Calculated properties

When Al$_{3}$Ni [Pnma, No. 62] (Ni-rich by 0.2 at.%) is calculated with RPBE + transition-state theory with r2SCAN vibrations (remark: the same calculation in r2SCAN missed its lab check on diffusion in compounds; leaves out a mechanism that could be faster; a lower path may exist), the Arrhenius activation energy at 300 °C of the net-transport (not tracer) diffusivity of Ni (along b) is 1.10 eV, the log10 of the net-transport (not tracer) diffusivity of Ni in cm²/s at 100 °C (along b) is -18.6, the log10 of the net-transport (not tracer) diffusivity of Ni in cm²/s at 300 °C (along b) is -13.4 and the log10 of the net-transport (not tracer) diffusivity of Ni in cm²/s at 400 °C (along b) is -12.0.
When NiSi (nickel monosilicide) [Pnma, No. 62] (Ni-rich by 0.2 at.%) is calculated with PBEsol + transition-state theory with r2SCAN vibrations (remark: the same calculation in r2SCAN missed its lab check on diffusion in compounds; a lower path may exist), the Arrhenius activation energy at 300 °C of the net-transport (not tracer) diffusivity of Ni (along b) is 1.47 eV, the log10 of the net-transport (not tracer) diffusivity of Ni in cm²/s at 100 °C (along b) is -26.3, the log10 of the net-transport (not tracer) diffusivity of Ni in cm²/s at 300 °C (along b) is -19.3 and the log10 of the net-transport (not tracer) diffusivity of Ni in cm²/s at 400 °C (along b) is -17.4.
We ran r2SCAN + transition-state theory with r2SCAN vibrations on NiAl [Pm-3m] (0.2 at.% excess Al) (remark: this method missed its lab check on diffusion in compounds; a lower path may exist) and found that its Arrhenius activation energy at 300 °C of the net-transport (not tracer) diffusivity of Ni is 2.83 eV, its log10 of the net-transport (not tracer) diffusivity of Ni in cm²/s at 100 °C is -40.3, its log10 of the net-transport (not tracer) diffusivity of Ni in cm²/s at 300 °C is -27.0, its log10 of the net-transport (not tracer) diffusivity of Ni in cm²/s at 400 °C is -23.3, its prefactor of the net-transport (not tracer) diffusivity of Ni is 0.009 cm²/s and its activation volume of the net-transport (not tracer) diffusivity of Ni is 0.48 atomic volumes.
We ran RPBE + transition-state theory with r2SCAN vibrations on Ni5Al3 [Cmmm] (0.2 at.% excess Al, with the a axis shorter than b) (remark: the same calculation in r2SCAN missed its lab check on diffusion in compounds; a lower path may exist) and found that its Arrhenius activation energy at 300 °C of the net-transport (not tracer) diffusivity of Ni (along c) is 2.46 eV, its log10 of the net-transport (not tracer) diffusivity of Ni in cm²/s at 100 °C (along c) is -35.1, its log10 of the net-transport (not tracer) diffusivity of Ni in cm²/s at 300 °C (along c) is -23.5 and its log10 of the net-transport (not tracer) diffusivity of Ni in cm²/s at 400 °C (along c) is -20.3.